Simulation summary

WC run on AgZn2AlS4 (I-42m) finished: reciprocal of the direction-averaged inverse hole effective mass = 0.557 mₑ
rVV10 run on ordered ScOI0.5Br0.5 (C2/m) (remark: doubtful) finished: reciprocal of the direction-averaged inverse hole effective mass = 0.815 mₑ
PBEsol run on CaBi2HfO6 (calcium bismuth hafnium oxide) (R3) (remark: doubtful) finished: reciprocal of the direction-averaged inverse hole effective mass = 2.405 mₑ
PBEsol+D3 run on KLiSO4 (I-4) (remark: doubtful) finished: reciprocal of the direction-averaged inverse hole effective mass = 9.033 mₑ
PBEsol run on NaBiTe2 (sodium bismuth telluride) (R3m) finished: reciprocal of the direction-averaged inverse hole effective mass = 0.598 mₑ, G_Hill = 12.78 GPa, E_Hill = 33.56 GPa, elastic stiffness c11 = 53.56 GPa, elastic stiffness c12 = 19.87 GPa
r2SCAN run on B5P4Sb (Imm2) finished: reciprocal of the direction-averaged inverse hole effective mass = 0.334 mₑ
AK13 run on BeZnSn2As4 (beryllium zinc tin arsenide) (I-4) finished: reciprocal of the direction-averaged inverse hole effective mass = 0.183 mₑ
r2SCAN run on Cu2AgFrTeSe (Cm), 1 + 1 superlattice finished: reciprocal of the direction-averaged inverse hole effective mass = 0.579 mₑ, highest Gamma-point phonon wavenumber of the calculated cell = 305.3 cm⁻¹